DFT results

Q: What does DFT (LDA) give for a bilayer of WSiGeN4 (N-Ge-N-W-N-Si-N from the bottom) on WSi2N4 sliding from AbBcBbA BcCaCcB to AbBcBbA CaAbAaC stacking (sites lettered from the bottom, anions in capitals, strained to a common lattice) (remark: not checked against measurements; the LDA lacks long-range dispersion)?
A: The interlayer binding energy (in AbBcBbA BcCaCcB stacking) is 10.26 meV/Å².

Task: estimate the hybrid DFT (HSE06) result for a Si–As defect pair (Si_B–As_B) in cubic boron arsenide (in its lowest form at each charge) (remark: not checked against measurements).
Answer: defect relaxation volume for q = 0 30.0 Å³, lower bound over defect orientations of the formation energy change per unit tensile biaxial strain in the (001) plane, defect charge 0 -457 meV/%, maximum dE_f/dε over defect orientations for biaxial tensile strain in the (001) plane, charge state 0 -332 meV/%, strain derivative of the defect formation energy for uniaxial stress along [110] (tensile strain positive), charge state 0, minimum over defect orientations -234 meV/% and rate of change of the formation energy with uniaxial-stress tensile strain along [110], q = 0, highest value over orientations -118 meV/%

Q: What does DFT (r2SCAN) give for substitutional Ni on the Ga site (Ni_Ga) in cubic gallium phosphide (in its lowest form at each charge) (remark: not checked against measurements)?
A: The ΔV_rel (q = -2, EF = EV) is -7.8 Å³, the relaxation volume of the defect with charge -2, electron chemical potential at the CBM is -1.6 Å³, the strain derivative of the defect formation energy, dE_f/dε, for biaxial tension in the (001) plane, q = -2, EF at the VBM is 49 meV/%, the strain derivative of the defect formation energy for uniaxial stress along [110] (tensile strain positive), charge state -2, EF at the VBM, minimum over defect orientations is 8 meV/% and the maximum strain derivative of the defect formation energy over orientations, uniaxial tension along [110], charge state -2, Fermi level at the VBM is 40 meV/%.

Task: estimate the ωB97M-V/SMD//B3LYP-D4 with 12 explicit outer waters result for the ligand exchange [Zr(C5H7O2)(OH)3(H2O)] + C5H8O2 → [Zr(C5H7O2)2(OH)2] + 2 H2O in water (ligand, in any protonation state: acetylacetonate) (remark: not checked against measurements, and ωB97M-V/SMD's mean absolute error on binding constants is 2.5 log units).
Answer: logarithm of the equilibrium constant (log_10 K) at 25 °C 3.4 and standard molar Gibbs energy of reaction at 25 °C -19.2 kJ/mol

Q: What does DFT (r2SCAN) give for a Zn atom (bonded to 4 O; 3.58 Å from the defect) at interstitial H (charge -1; as H on metal; nearest metals In at 1.9 Å, In at 2.0 Å, Zn at 2.7 Å, In at 3.2 Å and In at 3.4 Å) in indium zinc oxide (amorphous, 5 In per 1 Zn) (remark: not checked against measurements; a learned potential made the glass; usually not the lowest form at this charge; without the cell's charged background, about 0.2 eV higher per unit of positive charge; with the core hole its sign may differ)?
A: The initial-state contribution to the Zn 1s binding energy shift from the average over Zn atoms in the defect-free film is 0.32 eV and the initial-state Zn 1s core-level binding energy shift relative to the same atom in the defect-free structure is -0.02 eV.

Q: What does DFT-PBEsol give for the band of the bend of OH bonded to Si (mixed with the Si-O stretch of OH bonded to Si; motion of the slab's own bonds; the higher in wavenumber of 2 such; one mode per cell) at the reacting site before the step O-HfCl3* + Me2NNH2 → O-HfCl2(NHNMe2)* + HCl (earlier: HfCl4 binds at O-H and loses Cl as HCl) on hydroxylated (101) face of α-cristobalite SiO2 with 4.9 OH nm⁻² present as single silanols (1.6 nm² cell) (remark: not checked against measurements)?
A: The IR band intensity per simulation cell (electric field along the surface normal) is 1.5 km/mol.

Q: What does RPBE on r2SCAN geometries give for amorphous Ni60Nb40 with one Nb atom replaced by In (mean over sites) (remark: not checked against measurements; a learned potential made the glass; only 2 sites gave a value; sites were chosen for an easy hop of the host's atom)?
A: The dopant–vacancy pair binding energy, adjacent Nb vacancy, positive if attractive is 0.10 eV and the barrier to jump into a neighbouring Nb vacancy is 0.41 eV.

Task: estimate the PBEsol on HSE06 geometries result for Al on La's site next to Y on La's site in hexagonal La2O3 [P-3m1] (charge -1, spin 1/2, about Cs symmetry, nucleus: La with 7 O at 2.36 to 2.72 Å, 6.96 Å from the atom with the most spin) (remark: the isotropic part lacks core polarization).
Answer: ¹³⁹La Fermi contact hyperfine coupling 12.6 MHz and b(¹³⁹La) (A∥ = a_iso + 2b) -0.34 MHz

Task: estimate the PBEsol on r2SCAN geometries result for Si on Ta's site in Ta4N3 [I4/mmm] (vacancy-ordered rock-salt structure, the lowest of the inequivalent sites) (remark: not checked against measurements).
Answer: solution energy of Si relative to bulk Si and bulk Ta 2.50 eV

Task: estimate the r2SCAN+rVV10 result for a C atom (bonded to H, 2 C and Zr; one of 5 alike) of intact adsorbed ZrCp(NMe2)3 on bare NiSi(010), in the setting Pnma, whose b is the shortest axis (coverage 0.44 per nm²) (remark: the thin slab distorts; the surface is metastable, as it has a lower form; partly dissociated, with a bond stretched by over 18%).
Answer: carbon–hydrogen bond length 1.08 Å, min. C-C bond distance 1.41 Å, length of the longest carbon–carbon bond 1.42 Å, carbon–zirconium bond length 2.54 Å and Δz above the uppermost heavy atom of the adsorbate-free surface 4.2 Å

Q: What does RPBE//rev-vdW-DF2 give for Cu(P(CH3)3)(acac) adsorbed on Al-terminated θ-CuAl2(001) precovered with 15.9 Al per nm² (1.83 nm² cell, acac: acetylacetonate) (remark: the same calculation in rev-vdW-DF2 missed its lab check on clean surfaces; an adsorbed state may be short-lived)?
A: The binding energy to the surface (negative if bound) is -0.75 eV.

Q: What does RPBE give for a single B adatom on bare Ti-terminated TiN(111) (remark: the same calculation in r2SCAN+rVV10 missed its lab check on barriers; the program warned about an electronic state; the slab's magnetism may be an artefact)?
A: The activation energy for adatom hopping along the easiest direction is 0.773 eV.

Q: What does hybrid DFT (HSE06) give for a H–Ca defect pair (H_i–Ca_Ga) in hexagonal gallium nitride (charge +1, spin 1/2, about C1 symmetry, nucleus: Ga with 4 N at 1.93 to 1.96 Å, 1.96 Å from the atom with the most spin)?
A: The CQ(⁶⁹Ga) is 21.9 MHz, the asymmetry of the EFG tensor is 0.13, the net spin within the atom's Voronoi cell is -0.008 electrons, the atomic s spin population ρs (PAW sphere) is -0.006 electrons, the p-projected spin magnetization within the atom's PAW sphere is -0.012 electrons and the Nd↑ − Nd↓ in the atom's PAW sphere is 0.009 electrons.

Q: What does hybrid DFT (HSE06) give for a Nb–F defect pair (Nb_Zr–F_O) in monoclinic zirconia [P2_1/c] (charge +1, spin 1/2, on the O site with 3 Zr at a mean 2.09 Å, about C1 symmetry, nucleus: Zr with 7 O at 2.05 to 2.26 Å, 3.4 Å from the atom with the most spin) (remark: hardly checked against measurements for such a metal; the isotropic part is numerically unsure by about 3 MHz; the isotropic part lacks core polarization)?
A: The isotropic ⁹¹Zr HFCC is -10.5 MHz.

Q: What does PBEsol on HSE06 geometries give for Ti on Hf's site next to Y on Zr's site in HfZrO4 [Pc] (polar orthorhombic phase, Hf and Zr in alternate (001) planes, charge 0, spin 1/2, about C1 symmetry, nucleus: Zr with 7 O at 1.98 to 2.29 Å, 3.15 Å from the atom with the most spin) (remark: not checked against measurements; a lower, rearranged state exists)?
A: The ⁹¹Zr nuclear quadrupole coupling constant (NQCC) is -37.6 MHz.

Q: What does HISS give for interstitial oxygen near the interface between amorphous HfO2 and the underlying amorphous SiO2 (3.4 Å into the amorphous HfO2 from interface 2, bonded to 2 O at charge +2, bonded to 4 Hf at charge -2) (remark: one site in one model; includes a wider rearrangement of the stack; the defect moves or rebonds away from this site; the same calculation in HSE06 missed its lab check)?
A: The defect effective U parameter centered on charge state -1 is -1.13 eV.